Calculated properties

According to r2SCAN+rVV10, the reaction SiH3* → SiH2* + H* (further dissociation; following SiH3(NiPr2) → SiH3* + NiPr2*; the grafted Si is bonded to one N of the surface) on bare β-Si3N4(0001) (cell area 1.50 nm²) (remark: charges from the smooth valence density) has a Bader charge on the reacting N atom in the transition state of -2.11 e, a Bader charge on the reacting Si atom in the transition state of 2.63 e and a Bader charge on the reacting H atom in the transition state of -0.71 e.